First-principles data

Si (Fd-3m) with Tl on 3.12% of the Si sites (1.5×10²¹ cm⁻³), periodic array of neutral dopants, at the undoped r2SCAN lattice, no spin-orbit coupling; TASK on r2SCAN geometries (remark: not checked against measurements); number of valence-band holes per acceptor 1
F-43m GaAs containing 3.4×10²⁰ cm⁻³ of Ge_As defects (1.56% of As sites), neutral dopants in a periodic supercell, undoped r2SCAN lattice parameters, without SOC; TASK on r2SCAN geometries (remark: not checked against measurements); number of valence-band holes per acceptor 1
2H-WS2 (P63/mmc) with Ta on 12.5% of the W sites (2.3×10²¹ cm⁻³), bulk layered crystal, periodic array of neutral dopants, at the undoped r2SCAN+rVV10 lattice, no spin-orbit coupling; r2SCAN on r2SCAN+rVV10 geometries (remark: not checked against measurements); number of valence-band holes per acceptor 1
2H-WSe2 (P63/mmc) with As on 1% of the Se sites (3.2×10²⁰ cm⁻³), bulk layered crystal, periodic array of neutral dopants, at the undoped r2SCAN+rVV10 lattice, no spin-orbit coupling; LAK on r2SCAN+rVV10 geometries (remark: not checked against measurements); number of valence-band holes per acceptor 1
heavily beryllium-doped InAs (F-43m, 1.1×10²¹ dopant atoms/cm³ on 6.25% of the indium sites), without spin-orbit coupling, r2SCAN+rVV10 cell size and shape kept as before doping, periodically spaced neutral dopants; TASK on r2SCAN geometries (remark: not checked against measurements); number of valence-band holes per acceptor 1
As-doped 2H-WS2 (P63/mmc) with 1.56% of S sites substituted (5.7×10²⁰ cm⁻³), ordered uncharged dopants in a bulk layered crystal, r2SCAN+rVV10-optimized lattice of the undoped material, spin-orbit effects ignored; TASK on r2SCAN+rVV10 geometries (remark: not checked against measurements); number of valence-band holes per acceptor 1
SiGe (F-43m) with Tl on 3.12% of the Ge sites (7.3×10²⁰ cm⁻³), ordered alloy, periodic array of neutral dopants, at the undoped r2SCAN lattice, no spin-orbit coupling; HSE06 on r2SCAN geometries (remark: not checked against measurements); number of valence-band holes per acceptor 1; calculated band gap Eg of the undoped host 1.091 eV
B-doped Si3Ge (P-4m2, 2.08% of Ge sites substituted, 2.5×10²⁰ cm⁻³), ordered alloy phase, periodic dopants in the neutral charge state, undoped r2SCAN lattice vectors, spin-orbit effects omitted; TASK on r2SCAN geometries (remark: not checked against measurements); number of valence-band holes per acceptor 1
Mg-doped GaN (P63mc, 1.39% of Ga sites substituted, 6.1×10²⁰ cm⁻³), neutral dopants in a periodic supercell, undoped r2SCAN lattice parameters, without SOC; LAK on r2SCAN geometries (remark: not checked against measurements); number of valence-band holes per acceptor 1
silicon (space group Fd-3m) substitutionally doped with aluminum to 2.3×10²⁰ atoms/cm³ (0.463 atomic percent), neutral dopants in a periodic supercell, undoped r2SCAN lattice parameters, without SOC; LAK on r2SCAN geometries (remark: not checked against measurements); number of valence-band holes per acceptor 1
P-4m2 Si3Ge doped with 1.5×10²¹ cm⁻³ Al (4.17% of the Si sites), ordered alloy, periodic array of neutral dopants, site beside 2 Si and 2 Ge, at the undoped r2SCAN lattice, site symmetry mm2, no spin-orbit coupling; TASK on r2SCAN geometries (remark: not checked against measurements; another form is close in energy, and other methods may prefer it); number of valence-band holes per acceptor 1
F-43m GaAs containing 6.9×10²⁰ cm⁻³ of Be_Ga defects (3.12% of Ga sites), neutral dopants in a periodic supercell, undoped r2SCAN lattice parameters, without SOC; HSE06 on r2SCAN geometries (remark: not checked against measurements); number of valence-band holes per acceptor 1; calculated band gap Eg of the undoped host 1.304 eV
F-43m InAs containing 5.6×10²⁰ cm⁻³ of C_As defects (3.12% of As sites), without spin-orbit coupling, r2SCAN+rVV10 cell size and shape kept as before doping, periodically spaced neutral dopants; r2SCAN (remark: not checked against measurements); number of valence-band holes per acceptor 1
zinc-blende SiC (3C, F-43m) with 3.7% B substitution on the Si sublattice (1.8×10²¹ dopants/cm³), neutral dopants in a periodic supercell, undoped r2SCAN lattice parameters, without SOC; LAK on r2SCAN geometries (remark: not checked against measurements); number of valence-band holes per acceptor 1
4H-SiC:B (P63mc, [B] = 1.3×10²¹ cm⁻³, 2.78% of Si sites), ordered array of neutral impurities on hexagonal (h) sites, 4 nearest-neighbor C, pure host's r2SCAN lattice, local symmetry 3m, spin-orbit coupling neglected; LAK on r2SCAN geometries (remark: not checked against measurements; another form is close in energy, and other methods may prefer it); number of valence-band holes per acceptor 1
Si3Ge (P-4m2) with In on 0.694% of the Si sites (2.5×10²⁰ cm⁻³), ordered alloy, periodic array of neutral dopants, site beside 2 Si and 2 Ge, at the undoped r2SCAN lattice, site symmetry mm2, no spin-orbit coupling; r2SCAN (remark: not checked against measurements; another form is close in energy, and other methods may prefer it); number of valence-band holes per acceptor 1
B-doped Si (Fd-3m, 3.12 at.% substitutional B, 1.5×10²¹ cm⁻³), neutral dopants in a periodic supercell, undoped r2SCAN lattice parameters, without SOC; LAK on r2SCAN geometries (remark: not checked against measurements); number of valence-band holes per acceptor 1
Ga-doped Si3Ge (P-4m2, 3.12% of Ge sites substituted, 3.8×10²⁰ cm⁻³), ordered alloy phase, periodic dopants in the neutral charge state, undoped r2SCAN lattice vectors, spin-orbit effects omitted; TASK on r2SCAN geometries (remark: not checked against measurements); number of valence-band holes per acceptor 1
F-43m SiGe containing 8.7×10²⁰ cm⁻³ of B_Ge defects (3.7% of Ge sites), ordered alloy phase, periodic dopants in the neutral charge state, undoped r2SCAN lattice vectors, spin-orbit effects omitted; HSE06 on r2SCAN geometries (remark: not checked against measurements); number of valence-band holes per acceptor 1; calculated band gap Eg of the undoped host 1.100 eV
F-43m InAs containing 2.8×10²⁰ cm⁻³ of C_As defects (1.56% of As sites), without spin-orbit coupling, r2SCAN+rVV10 cell size and shape kept as before doping, periodically spaced neutral dopants; TASK on r2SCAN geometries (remark: not checked against measurements); number of valence-band holes per acceptor 1
SiGe (F-43m) with Al on 6.25% of the Ge sites (1.5×10²¹ cm⁻³), ordered alloy, periodic array of neutral dopants, at the undoped r2SCAN lattice, no spin-orbit coupling; LAK on r2SCAN geometries (remark: not checked against measurements); number of valence-band holes per acceptor 1
F-43m GaAs containing 3.4×10²⁰ cm⁻³ of Mg_Ga defects (1.56% of Ga sites), neutral dopants in a periodic supercell, undoped r2SCAN lattice parameters, without SOC; r2SCAN (remark: not checked against measurements); number of valence-band holes per acceptor 1
Al-doped Si3Ge (P-4m2, 6.25% of Ge sites substituted, 7.5×10²⁰ cm⁻³), ordered alloy phase, periodic dopants in the neutral charge state, undoped r2SCAN lattice vectors, spin-orbit effects omitted; HSE06 on r2SCAN geometries (remark: not checked against measurements); number of valence-band holes per acceptor 1; calculated band gap Eg of the undoped host 0.908 eV
F-43m SiGe containing 2.2×10²⁰ cm⁻³ of B_Ge defects (0.926% of Ge sites), ordered alloy phase, periodic dopants in the neutral charge state, undoped r2SCAN lattice vectors, spin-orbit effects omitted; r2SCAN (remark: not checked against measurements); number of valence-band holes per acceptor 1
F-43m SiGe containing 7.3×10²⁰ cm⁻³ of In_Si defects (3.12% of Si sites), ordered alloy phase, periodic dopants in the neutral charge state, undoped r2SCAN lattice vectors, spin-orbit effects omitted; LAK on r2SCAN geometries (remark: not checked against measurements); number of valence-band holes per acceptor 1
Zn-doped GaN (P63mc, 1.39% of Ga sites substituted, 6.1×10²⁰ cm⁻³), neutral dopants in a periodic supercell, undoped r2SCAN lattice parameters, without SOC; r2SCAN (remark: not checked against measurements); number of valence-band holes per acceptor 1
2H-WSe2 (P63/mmc) with Ta on 12.5% of the W sites (2.0×10²¹ cm⁻³), bulk layered crystal, periodic array of neutral dopants, at the undoped r2SCAN+rVV10 lattice, no spin-orbit coupling; HSE06 on r2SCAN+rVV10 geometries (remark: not checked against measurements); number of valence-band holes per acceptor 1; calculated band gap Eg of the undoped host 1.496 eV
hexagonal MoS2 (2H, P63/mmc) with 12.5% Ta occupancy of the Mo site (2.3×10²¹ Ta atoms/cm³), ordered uncharged dopants in a bulk layered crystal, r2SCAN+rVV10-optimized lattice of the undoped material, spin-orbit effects ignored; LAK on r2SCAN+rVV10 geometries (remark: not checked against measurements); number of valence-band holes per acceptor 1
P63mc GaN containing 1.2×10²¹ cm⁻³ of Zn_Ga substitutional defects (2.78% of Ga sites), neutral dopants in a periodic supercell, undoped r2SCAN lattice parameters, without SOC; LAK on r2SCAN geometries (remark: not checked against measurements; one dopant per cell can't show mixed charge states); number of valence-band holes per acceptor 1
Nb-doped 2H-WS2 (P63/mmc) with 4.17% of W sites substituted (7.7×10²⁰ cm⁻³), ordered uncharged dopants in a bulk layered crystal, r2SCAN+rVV10-optimized lattice of the undoped material, spin-orbit effects ignored; r2SCAN on r2SCAN+rVV10 geometries (remark: not checked against measurements); number of valence-band holes per acceptor 1
2H-MoS2 (P63/mmc) with Nb on 2% of the Mo sites (3.7×10²⁰ cm⁻³), bulk layered crystal, periodic array of neutral dopants, at the undoped r2SCAN+rVV10 lattice, no spin-orbit coupling; r2SCAN on r2SCAN+rVV10 geometries (remark: not checked against measurements); number of valence-band holes per acceptor 1
F-43m InAs containing 5.6×10²⁰ cm⁻³ of Si_As defects (3.12% of As sites), without spin-orbit coupling, r2SCAN+rVV10 cell size and shape kept as before doping, periodically spaced neutral dopants; LAK on r2SCAN geometries (remark: not checked against measurements); number of valence-band holes per acceptor 1